Calculated properties

| formula | case | functional | cell parameter a [Å] | ⟨d⟩ from the doped site to its 16 NNs [Å] | relative change in volume per atom [%] |
|---|---|---|---|---|---|
| cubic Laves phase HfZn2 | tungsten on the hafnium site (W_Hf), 1 in 8 | DFT (r2SCAN) | 7.230 | 2.986 | -2.142 |